We ran PBE0-D3(BJ)//ωB97X-D3(BJ) on the gas-phase reaction HF + Si(OCH3)(OSiH3)3 → Si(OH)(OSiH3)3 + CH3F (second reactant: a molecular model of a methoxy group; surface modeled: silica) (remark: not checked against measurements) and found that its enthalpy change of the reaction at 298 K is -0.1 kJ mol⁻¹.

We ran PBE0-D3(BJ) on the gas-phase reaction SiH3N(C(CH3)(NCH(CH3)2))(CH(CH3)2) → HiPr-amd + SiH2 (HiPr-amd: N,N'-diisopropylacetamidine) (remark: not checked against measurements) and found that its reaction enthalpy Δ_rH at T = 298 K is 277.0 kJ mol⁻¹ and its ΔS_reaction (T = 298 K, P = 1 bar) is 175 J/(mol K).

We ran PW6B95-D3(BJ)//ωB97X-D3(BJ) on the gas-phase reaction MoCl5 + Si(OH)(OSiH3)3 → Mo(OH)Cl4 + SiCl(OSiH3)3 (second reactant: a molecular model of a lone silanol; surface modeled: silica) (remark: not checked against measurements) and found that its enthalpy change of the reaction at 298 K is 9.4 kJ mol⁻¹.

When the gas-phase reaction Si(iBu)4 → SiH(iBu)3 + Me2C=CH2 is calculated with PBE0-D3(BJ) (remark: not checked against measurements), the reaction enthalpy ΔH_r at T = 298 K is 115.8 kJ mol⁻¹ and the entropy of reaction, ΔS_rxn (T = 298 K, P = 1 bar) is 201 J/(mol K).

We ran PW6B95-D3(BJ)//ωB97X-D3(BJ) on the gas-phase silylation Ni(tmeda)Cl2 + Si2H6 → Ni(tmeda)(SiH3)Cl + SiH3Cl (tmeda: tetramethylethylenediamine) (remark: not checked against measurements) and found that its enthalpy change of the reaction at 298 K is 44.2 kJ mol⁻¹.

We ran ωB97M-V//ωB97X-D3(BJ) on the gas-phase oxygen transfer Rh(acac) + N2O → RhO(acac) + N2 (acac: acetylacetonate) (remark: this method missed its lab check on transition metals' reaction enthalpies; a ground state's spin is unsure) and found that its enthalpy change of the reaction at 298 K is -213.3 kJ mol⁻¹, its free enthalpy of reaction Δ_rG at 100 °C and 1 bar is -212.6 kJ mol⁻¹, its free enthalpy of reaction Δ_rG at 200 °C and 1 bar is -212.5 kJ mol⁻¹, its free enthalpy of reaction Δ_rG at 300 °C and 1 bar is -212.4 kJ mol⁻¹ and its free enthalpy of reaction Δ_rG at 400 °C and 1 bar is -212.3 kJ mol⁻¹.

When the formation of GeCl3 and SiH3Cl from GeCl4 and SiH3 via gas-phase abstraction is calculated with CCSD(T)//ωB97X-D3(BJ), the enthalpy change of the reaction at 298 K is -63.9 kJ mol⁻¹.

When the gas-phase reaction AlH2(CH2CHCH2) → AlH2 + CH2CHCH2 is calculated with CCSD(T)//PBE0-D3(BJ) (remark: not checked against measurements; the program warned about an electronic state), the reaction enthalpy Δ_rH at T = 298 K is 289.7 kJ mol⁻¹.

When the gas-phase reaction NbCl5 → NbCl4 + Cl is calculated with CCSD(T)//PBE0-D3(BJ) (remark: not checked against measurements), the reaction enthalpy Δ_rH at T = 298 K is 274.9 kJ mol⁻¹.

We ran r2SCAN-D4//PBE0-D3(BJ) on the gas-phase reaction cyclo[C(CH3)CH2CH2CH2CH2CH] → cyclo[C(CH3)CCHCH2CH2CH2] + H2 (remark: not checked against measurements) and found that its reaction enthalpy Δ_rH at T = 298 K is 286.8 kJ mol⁻¹.

When the gas-phase reaction Si(CH3)3(N(C(CH3)(NCH3))(CH3)) → CH3NC(CH3)NCH2 + SiH(CH3)3 is calculated with optB88-vdW//PBE0-D3(BJ) (remark: not checked against measurements), the reaction enthalpy Δ_rH at T = 298 K is 164.4 kJ mol⁻¹.

We ran ωB97M-V//ωB97X-D3(BJ) on the gas-phase ligand exchange Rh(Me-amd)(CO)2 + AlH3 → RhH(CO)2 + AlH2(Me-amd) (Me-amd: N,N'-dimethylacetamidinate) (remark: not checked against measurements) and found that its enthalpy change of the reaction at 298 K is -69.7 kJ mol⁻¹, its free enthalpy of reaction Δ_rG at 100 °C and 1 bar is -84.6 kJ mol⁻¹, its free enthalpy of reaction Δ_rG at 200 °C and 1 bar is -89.1 kJ mol⁻¹, its free enthalpy of reaction Δ_rG at 300 °C and 1 bar is -93.8 kJ mol⁻¹ and its free enthalpy of reaction Δ_rG at 400 °C and 1 bar is -98.4 kJ mol⁻¹.

When the gas-phase reaction Al(CH3CH(CH2)CH3)2Cl → Al(CH3CH(CH2)CH3)(CH3CHCH2)Cl + CH3 is calculated with ωB97M(2)//PBE0-D3(BJ) (remark: not checked against measurements), the reaction enthalpy Δ_rH at T = 298 K is 333.6 kJ mol⁻¹.

When the gas-phase protolysis Ir(acac)(cod) + HCl → Ir(cod)Cl + Hacac (Hacac: acetylacetone (enol), acac: acetylacetonate, cod: 1,5-cyclooctadiene) is calculated with r2SCAN-D4//ωB97X-D3(BJ) (remark: the same calculation in ωB97M-V missed its lab check on transition metals' reaction enthalpies), the enthalpy change of the reaction at 298 K is 65.3 kJ mol⁻¹.

We ran rev-vdW-DF2//PBE0-D3(BJ) on the gas-phase reaction CO → C + O (remark: not checked against measurements) and found that its reaction enthalpy Δ_rH at T = 298 K is 1104.4 kJ mol⁻¹.

When the gas-phase protolysis SiH3N(CH3)2 + HCOOH → SiH2(N(CH3)2)(OCHO) + H2 is calculated with PW6B95-D3(BJ)//ωB97X-D3(BJ), the enthalpy change of the reaction at 298 K is -100.3 kJ mol⁻¹.